First-principles data

[r²SCAN, against HSE06's band edges] CuYBaSe₃ (Cmcm), point defect Hᵢ: defect donor level below the conduction band edge = 0.57 eV, energy of the defect's acceptor level (E_VBM = 0) = 1.24 eV, deepest defect energy level (above the VBM or below the CBM, whichever is closer) = 0.57 eV
[r²SCAN, against HSE06's band edges] Y4O4TeF2 (I4/mmm), interstitial H: defect donor level below the conduction band edge = 1.17 eV, energy of the defect's acceptor level (E_VBM = 0) = 0.50 eV, deepest defect energy level (above the VBM or below the CBM, whichever is closer) = 0.50 eV, H⁺ interstitial formation energy at the valence band edge = 1.34 eV
[r²SCAN, against HSE06's band edges] BeCu₂SiTe₄ (I4̄2m), point defect Hᵢ: defect donor level below the conduction band edge = 0.63 eV, deepest defect energy level (above the VBM or below the CBM, whichever is closer) = 0.18 eV, energy of the defect's acceptor level (E_VBM = 0) = 0.18 eV, H⁺ interstitial formation energy at the valence band edge = 1.64 eV
[r²SCAN, against HSE06's band edges] ordered Sc₀.₂₅Al₀.₇₅N (Pmn2₁), point defect F_N: defect donor level below the conduction band edge = 1.65 eV, energy of the defect's acceptor level (E_VBM = 0) = 4.64 eV, depth of the deepest energy level introduced by fluorine = 1.76 eV
[r²SCAN+rVV10, against HSE06's band edges] Cs4NbAlSb4 (I222), interstitial H: defect donor level below the conduction band edge = 0.62 eV, energy of the defect's acceptor level (E_VBM = 0) = 0.21 eV, deepest defect energy level (above the VBM or below the CBM, whichever is closer) = 0.21 eV, H⁺ interstitial formation energy at the valence band edge = 1.24 eV
[r²SCAN, against HSE06's band edges] Ti₄Sr₄Ge₅O₂₂ (P2₁/c), vanadium-for-Ge substitution: defect donor level below the conduction band edge = 0.92 eV, depth of the deepest energy level introduced by vanadium = 0.92 eV
[r²SCAN, against HSE06's band edges] Lu2WO6 (P2/c), Tc on Lu's site: defect donor level below the conduction band edge = 1.30 eV, energy of the defect's acceptor level (E_VBM = 0) = 3.67 eV, deepest defect energy level (above the VBM or below the CBM, whichever is closer) = 1.87 eV
[a hydrogen-like model (on r²SCAN's band mass)] RbGa3O5 (Pbcm), interstitial H (remark: a hydrogen-like estimate): defect donor level below the conduction band edge = 0.04 eV, deepest defect energy level (above the VBM or below the CBM, whichever is closer) = 0.04 eV
[r²SCAN+rVV10, against HSE06's band edges] chalcopyrite copper indium telluride, point defect Hᵢ: defect donor level below the conduction band edge = 0.51 eV, energy of the defect's acceptor level (E_VBM = 0) = 0.51 eV, deepest defect energy level (above the VBM or below the CBM, whichever is closer) = 0.51 eV, H⁺ interstitial formation energy at the valence band edge = 1.51 eV
[r²SCAN, against HSE06's band edges] Cu2Pa4O11 (C2/c), N on O's site: defect donor level below the conduction band edge = 2.90 eV, dopant acceptor ionization energy EA − EV = 1.09 eV, deepest defect energy level (above the VBM or below the CBM, whichever is closer) = 1.09 eV
[r²SCAN+rVV10, against HSE06's band edges] SnTe (P213), interstitial H: defect donor level below the conduction band edge = 0.53 eV, energy of the defect's acceptor level (E_VBM = 0) = 0.70 eV, deepest defect energy level (above the VBM or below the CBM, whichever is closer) = 0.53 eV, H⁺ interstitial formation energy at the valence band edge = 0.87 eV
[r²SCAN, against HSE06's band edges] GaBe₂PN₄ (Pmn2₁), point defect Beᵢ: defect donor level below the conduction band edge = 2.09 eV, energy of the defect's acceptor level (E_VBM = 0) = 4.86 eV, deepest defect energy level (above the VBM or below the CBM, whichever is closer) = 2.27 eV